low-density non-crystalline InGaZnO₄ (mass density 5.24 g/cm³), H atom (neighbours Ga at 1.59 Å (which has 3 O), Zn at 1.98 Å (3 O); nearest O at 2.82 and 2.84 Å) at an O vacancy holding one H (charge +1; as H on metal; the missing O was bonded to 2 Ga and 1 Zn; nearest metals Ga at 1.8 Å, Zn at 2.0 Å, Ga at 2.7 Å, Zn at 3.1 Å and Zn at 3.6 Å) / LAK on r2SCAN geometries (remark: such values missed their lab check, which had only other elements; a learned potential made the glass) / quadrupole coupling C_Q of ²H 0.074 MHz / field-gradient asymmetry η 0.18